First-principles data

DFT-r2SCAN gives ScPt4Al3 [R-3m] a σ_abs/V for a small spherical nanoparticle in water at λ = 400–700 nm of 22 μm²/μm³ and a σ_abs/V for a small spherical nanoparticle in water at λ = 700–1350 nm of 3.9 μm²/μm³.
DFT-r2SCAN gives GaNi5Sc6 [Cmmm] a L* of 65, an a* of 2, a CIE 1976 b* coordinate of -7 and a chroma (C*_ab) of 7.
DFT-HSE06 predicts that Sn2NpRbBr8 [P2/m] has a computed band gap E_g of 2.70 eV.
DFT-r2SCAN gives δ-bismuth triborate an electron effective mass along c of 1.5 m_e, an electron effective mass m_e* along the a direction of 2.3 m_e and an electron effective mass m_e* along the b direction of 2.5 m_e.
DFT-r2SCAN gives Mn7C3 [Pnma] an unscreened Drude ħω_p of 1.48 eV, a minimum principal-axis bare plasma energy ħω_p,min of 1.12 eV, a lowest volume plasmon energy E_p of 22.94 eV, an α_s (opaque sample) of 46 %, a VLT (10 nm film) of 21 % and a hyperbolic bandwidth of 0.00 eV.
DFT-r2SCAN predicts that Rh3Zr2Mg2 [R-3m] has a reflectivity (450 nm) of 40 %, a reflectivity (550 nm) of 52 %, a reflectivity (633 nm) of 52 % and a reflectivity (650 nm) of 52 %.
r2SCAN shifted to the HSE06 gap gives PbPuB2O6 [R-3] an ordinary-ray index of refraction at a wavelength of 589 nm of 2.06 and a refractive index n in the crystallographic c direction at λ = 589 nm of 1.99.
DFT-r2SCAN gives RhY2Si [Amm2] a nearest-neighbour bond length d(Rh–Si) of 2.50 Å, a nearest-neighbour bond length d(Y–Rh) of 2.96 Å and a nearest-neighbour bond length d(Y–Si) of 2.98 Å.
DFT-r2SCAN predicts that InNi4Sb [Cmcm] has a modulus of rigidity (G) of 69.3 GPa, an elastic modulus of 181 GPa, a Poisson's ratio σ of 0.30, a density of 9.30 g/cm3, a bulk modulus (K) of 154 GPa and a universal anisotropy factor A_U of 0.21.
DFT-r2SCAN gives Mn4LaB4 [P2/c] a V_zz(La) of 24.0 ×10²¹ V/m², a η of the EFG at La of 0.15, a La NQCC (absolute value) of 120 MHz and a highest nuclear quadrupole resonance frequency of lanthanum of 25.6 MHz.
r2SCAN+rVV10 predicts that Pd(AsF6)2 [P-1] has a modulus of rigidity (G) of 15.9 GPa, an elastic modulus of 40.0 GPa, a Poisson's ratio σ of 0.26, a density of 4.38 g/cm3, a bulk modulus (K) of 27.5 GPa and a universal anisotropy factor A_U of 0.86.
DFT-r2SCAN predicts that SnLa2Si2 [P4/mbm] has a reflectivity (450 nm) of 53 %, a reflectivity (550 nm) of 54 %, a reflectivity (633 nm) of 52 % and a reflectivity (650 nm) of 53 %.